Simulation summary

DFT (LDA) gives Ca/Hf co-substituted wurtzite AlN with cation-site fractions of 16.7% Ca and 16.7% Hf ((0001) film at 0% biaxial strain, one quasi-random Al32Ca8Hf8N48 cell, single domain) (remark: the same calculation in r2SCAN+rVV10 missed its lab check) a piezoelectric strain coefficient d33,f of a clamped thin film, normal to the film plane of 9.42 pm/V.
DFT-HSE06 predicts that the Ru_Mo defect in 2H-MoS2 [P6_3/mmc, no. 194] has a photoluminescence linewidth at 300 K for recombination of a conduction-band electron with the defect in charge state +1 of 0.25 eV.
transition-state theory on ωB97M-V//r2SCAN+rVV10 gives the reaction N-H* + Hf(MeCp)2Me(OMe) → N-Hf(MeCp)2Me* + MeOH (Hf(MeCp)2Me(OMe) = methoxo(methyl)bis(methylcyclopentadienyl)hafnium) at a full inhibitor layer of acetic acid (bound by AcOH + NH2* → C2H3O2* + NH3; 4.3 per nm²) on a-Si3N4 with 4.3 NH2/nm² and 4.3 NH/nm² (1.16 nm² cell, gas at 10 Pa) (remark: not checked against measurements; a spectator ligand has slipped on or left its metal; its edge-sharing tetrahedra may be unusually reactive; one patch of a glass that a learned potential made; the slab has a lower form; with estimated vibrations) an Arrhenius activation energy at 250 °C, relative to the adsorbed state of 2.28 eV, a log10 of the rate constant from the adsorbed state in s⁻¹ at 250 °C of -12.2, a log10 of the reverse rate constant in s⁻¹ at 250 °C of 9.7, an activation energy from the local Arrhenius slope for gaseous product desorption at 250 °C of 0.74 eV, a log10 k in s⁻¹ for the product desorption step at 250 °C of 11.6 and a log10 of the reaction probability at 250 °C of -22.5.
r2SCAN+rVV10//rev-vdW-DF2 gives PO adsorbed on Mo(321) (remark: the same calculation in rev-vdW-DF2 missed its lab check) a ΔEf (vs. H2O(g), PH3(g), H2(g)) of -3.22 eV.
transition-state theory on r2SCAN+rVV10 predicts that the reaction RuO4 → RuO3* + O* at a full inhibitor layer of 1,2,4-triazole (bound by triazole → C2H2N3* + ½ H2; 5.4 per nm²) on bare Cu(111) (1.48 nm² cell, gas at 10 Pa) (remark: not checked against measurements; from a constrained structure, not a true saddle; the inhibitors move aside, over an unknown barrier; the rate leaves out the wait in a deeper state, so may be far too fast; the top may be a constrained point on the way into the layer; with estimated vibrations) has a log10 of the frequency factor for reaction of the adsorbed molecule in s⁻¹ at 250 °C of 12.1 and a log10 of the rate constant from the adsorbed state in s⁻¹ at 250 °C of 9.6.
ωB97M-V/SMD//B3LYP-D4 predicts that Si-O scission by HF with H3PO4 (aqueous, SiO2 modeled as the cluster Si(OSiH3)3-OH) (3 further explicit waters, etchant at 1 mol/L, its parts already together, associative path) (remark: this method missed its lab check) has a ΔG(separated reactants → product complex) at 25 °C of 21.9 kJ/mol.
ωB97M-V//PBE0-D3(BJ) gives the gas-phase reaction Al(CH3CH(CH3)O)(N(CH3)2)2 → Al(N(CH3)2)2 + CH3CH(CH3)O (remark: not checked against measurements) a reaction enthalpy ΔrH at T = 298 K of 494.1 kJ/mol.
HSE06 on r2SCAN+rVV10 geometries predicts that the 180° domain wall on the (11-20) plane in wurtzite GaN (the armchair inversion boundary, at -2% biaxial strain across the polar axis) (remark: not checked against measurements; small changes of the gap are unreliable) has a calculated bandgap (of a single domain, on the supercell's k-mesh) of 3.31 eV, a calculated bandgap (with the walls, on the supercell's k-mesh) of 3.41 eV, a valence band edge relative to the single-domain value of -0.03 eV and a conduction band offset relative to a single domain of 0.07 eV.
HSE06 on r2SCAN geometries predicts that an O vacancy (charge +1; the missing O was bonded to 3 Ga; nearest metals Ga at 1.6 Å, Ga at 1.9 Å, Ga at 2.7 Å, Zn at 3.2 Å and Zn at 3.2 Å) in amorphous oxide of Ga and Zn in the atomic ratio 1:1 (remark: not checked against measurements; a learned potential made the glass; this form is never the stable one in HSE06) has a standard deviation of the full EPR spectrum due to In, Ga and H hyperfine splittings of 49.6 mT, a standard deviation σ of the entire In, Ga and H hyperfine pattern in ESR after removing the nucleus with the largest contribution of 29.3 mT and a spin participation ratio (as a fraction of a cell of about 160 atoms) of 0.043.
r2SCAN ΔSCF predicts that a metal with a share of the trapped electrons at an O vacancy holding one H (charge -1; with two electrons trapped on metals) in amorphous In-Ga oxide (In:Ga = 1:1) (remark: not checked against measurements; a learned potential made the glass; without the cell's charged background, about 0.2 eV higher per unit of positive charge; some sites may ionize in a larger cell; most sites are probably less stable than at charge +1) has an In 3d BE shift vs. the defect-free film's In mean (average of the 4 sites with 4 O as bonded neighbors) of -0.66 eV and an In 3d BE shift vs. the defect-free film's In mean (average of the 4 sites with 5 O as bonded neighbors) of -0.50 eV.
PBEsol on HSE06 geometries gives the (F_i + F_i) complex in alpha-quartz SiO2 (charge -1, spin 1/2, about C1 symmetry, nucleus: O with 2 Si at 1.66 to 1.85 Å, with the most spin) (remark: this charge is never the stable one; HSE06, which gave the structure, may spread the hole too far) an isotropic ¹⁷O hyperfine constant A_iso of -30.1 MHz, an anisotropic part b of the ¹⁷O hyperfine interaction (A∥ = a_iso + 2b) of -69.8 MHz and a Voronoi atomic spin population ρ of 0.449 electrons.
DFT-r2SCAN predicts that a Si dangling bond (backed by three O) near the interface of SiO2 on Si(001) (model 3) (3.6 Å into the amorphous SiO2 from interface 2) (remark: one site in one model; shallow levels aren't counted) has a charge state stable for all Fermi levels in the Si band gap of 0.00 e.
DFT-HSE06 gives the (Ga_Si + Zn_Si) complex in diamond cubic Si (charge 0, spin 1/2, about Cs symmetry, nucleus: Si with 3 Si at 2.34 to 2.37 Å and 1 Ga at 2.38 Å, 4.53 Å from the atom with the most spin, mean of 2 alike) (remark: probably depends on the cell's size; the isotropic part lacks core polarization) a weakest principal silicon-29 hyperfine coupling of -0.15 MHz, a median-magnitude eigenvalue of A(²⁹Si) of -0.17 MHz and a ²⁹Si principal hyperfine coupling constant of largest magnitude of -8.93 MHz.
r2SCAN+rVV10 gives gadolinium- and scandium-doped Pca2_1 Hf0.5Zr0.5O2 with the two dopants on 6.25% and 6.25% of the cation sites respectively and 3.12% of the O sites vacant for charge compensation (stress-free, one quasi-random Hf14Zr14Gd2Sc2O62 cell, single domain, axis 1 the long one and 3 along the polarization as counted from fluorite) (remark: the polar phase is strongly distorted) a clamped-ion elastic stiffness C33 of 442 GPa.
RPBE predicts that NbAl3 [I4/mmm, no. 139] (D022 structure, in tension along [110], other stresses relaxed) (remark: not checked against measurements) has an engineering strain at the peak of the tensile stress–strain curve of 20 %.
DFT-r2SCAN predicts that the (Al_Hf + H_i) complex in HfZrO4 [Pc, no. 7] (an ordered alloy, in its lowest form at each charge) (remark: not checked against measurements) has a lowest principal value of the force dipole tensor at defect charge q = 0 (positive when it dilates the crystal) of -8.1 eV, a second-largest principal component of the elastic dipole tensor for charge state 0 (positive if the defect expands the lattice) of -3.2 eV and an elastic dipole tensor, max. principal value (q = 0, > 0 for expansion) of 7.4 eV.
r2SCAN molecular dynamics gives one impact of a neutral 14.3 eV Xe atom on Pt(111) without adsorbates (incident at 45° from the normal, on a line that passes 1.63 Å from Pt at the top and 1.95 Å from Pt at the top, slab at 0 K, depths below the host's highest atom, negative above it) (remark: one trajectory, not a mean) a slab kinetic energy at 89.2 fs of 0.47 eV, a slab kinetic energy at 96.3 fs of 1.21 eV, a slab kinetic energy at 128.4 fs of 4.09 eV, a slab kinetic energy at 171.5 fs of 3.28 eV, a slab kinetic energy at 213.3 fs of 2.20 eV and a slab kinetic energy at 255.2 fs of 1.95 eV.
ωB97M-V//r2SCAN+rVV10 predicts that the reaction Al* + 3 F* + 3 HNMe2(g) → Al vacancy + Al(NMe2)3(g) + 3 HF(g) at a top Al atom (originally bonded to 5 F) on amorphous AlF3 (1.39 nm² cell) (remark: r2SCAN+rVV10 missed its lab check on which materials etch; one site of one small amorphous model) has an energy of the overall reaction per atom removed of 7.28 eV.
DFT-r2SCAN gives interstitial O next to interstitial O in bixbyite In2O3 [Ia-3] (charge 0, C1 symmetry, local vibrational mode: the 2nd highest of 2, mainly a stretch of O-O) (remark: its lab check passed, but had no case like this) a wave number within the harmonic approximation of 920 1/cm, a harmonic mode frequency ω (¹⁸O/¹⁸O defect instead of ¹⁶O/¹⁶O) of 895 1/cm and a harmonic vibrational frequency with one ¹⁶O atom 1.49 Å from the defect's O replaced by ¹⁸O of 894 1/cm.
rev-vdW-DF2 on r2SCAN+rVV10 geometries gives the reaction Si-C + H2O → Si-OH + H-C of one molecule with one Si-C bond in hydrogenated amorphous silicon carbon nitride (SiCN:H) with 39 at.% H (model composition Si36N22C28H54) (at the bond with the lowest transition state found) (remark: barely checked against measurements; the glass is a bond-switching model; probably about 0.2 eV too low, to judge by coupled cluster on molecules) an energy barrier relative to the most stable pre-reaction complex at the bond of 1.02 eV.
ωB97M-V//ωB97X-D3(BJ) predicts that the gas-phase ion-pair formation e⁻ + Ti(tBu)Cl3 → Ti(tBu)Cl2⁺ + Cl⁻ + e⁻ (remark: not checked against measurements) has a thermochemical threshold at 0 K of 7.77 eV.
scalar-relativistic r2SCAN gives a pair of neutral K and Xe atoms in vacuum (lowest electronic state found, the interaction energy over the bare nuclei's repulsion) (remark: not checked against measurements) a V(r)/[Z₁Z₂e²/(4πε₀r)] at a separation of 0.25 Å of 0.178, a V(r)/[Z₁Z₂e²/(4πε₀r)] at a separation of 0.3 Å of 0.139, a V(r)/[Z₁Z₂e²/(4πε₀r)] at a separation of 0.35 Å of 0.110, a V(r)/[Z₁Z₂e²/(4πε₀r)] at a separation of 0.4 Å of 0.0884, a V(r)/[Z₁Z₂e²/(4πε₀r)] at a separation of 0.45 Å of 0.0726 and a V(r)/[Z₁Z₂e²/(4πε₀r)] at a separation of 0.5 Å of 0.0606.
optB88-vdW//rev-vdW-DF2 gives SiI3N(C(CH3)(NCH3))(CH3) adsorbed on Si-terminated IrSi(011) (axes b < a < c) (remark: the same calculation in rev-vdW-DF2 missed its lab check on binding energies; a lower, chelated state may have been missed) a harmonic free energy of adsorption at 10 Pa and 200 °C of 0.03 eV, a harmonic free energy of adsorption at 10 Pa and 300 °C of 0.37 eV and a harmonic free energy of adsorption at 10 Pa and 400 °C of 0.70 eV.
r2SCAN with HSE06 band edges gives the Co_i defect in tetragonal PbTiO3 [P4mm, no. 99] (in the growth that favours it most, with chemical potentials relative to the elements of 0 eV for Co) (remark: a lower state may be missing; the defect may not keep this charge in a larger cell; not checked against measurements) a formation energy in the +4 charge state with the Fermi level at the valence band maximum of -2.27 eV.